DFT results

[r2SCAN] ScCaSe₂(100) surface (P4/nmm, no. 129), 9.9 Å film: electron work function = 2.69 eV
[PET-OMat-S (machine-learned potential)] BiMgS₂Br(100) surface (C2/m, no. 12), 18.9 Å film: surface formation energy = 0.32 J/m^2
[HISS] SnHfS₃Te (Cm, no. 8), neutral vacancy on the Hf sublattice (V_Hf) (4-fold site), 24-atom cell: near-Fermi-level density of states (DOS, window half-width ≈ 0.4 eV) = 0.016 states/eV per atom
[HSE06] SnGa₃V₁₂ (Pmmm, no. 47), neutral vanadium-on-Ga antisite (site 2 of 2), 32-atom cell, from the pure elements (remark: doubtful: it includes the strain energy of another functional's geometry): defect formation enthalpy ΔH_f = 0.43 eV
[r2SCAN+rVV10] Ni₂Co₃Fe₂(112̄0) surface (R3m, no. 160), 4.9 Å film: net magnetic moment μ = 1.91 μB/atom
[HSE06] RhIr₃Y₂ (R3̄m, no. 166), Co dopant on a Rh site (Co_Rh), 1 in 4 (remark: doubtful: it includes the strain energy of another functional's geometry): energy of substitution = 1.62 eV
[PBEsol] Zn₂MgSe₂Te (Imm2, no. 44): cell volume per atom = 25.5 Å³/atom
[HSE06] Cs2Cd2OSe2 (C2/m): cell volume per atom = 30.0 Å³/atom
[LDA] Cd2SnSiP4 (I-4), (100) surface, 11.5 Å film: theoretical E_gap = 0.86 eV
[rev-vdW-DF2] Mn₂BrI₅ (Amm2, no. 38): net magnetic moment μ = 1.00 μB/atom
[DSH] AlGa₅P₃As₃ (P3m1, no. 156), neutral vacancy on the As sublattice (V_As) (site 2 of 3), 36-atom cell: theoretical widest band gap in the vicinity of the Fermi level = 0.319 eV, theoretical ε(lowest unoccupied) − ε(highest occupied) = 0.000 eV
[r2SCAN] Zr₂Sb(100) surface (I4/mmm, no. 139), 6.1 Å film: near-Fermi-level density of states (DOS, window half-width ≈ 0.2 eV) = 1.315 states/eV per atom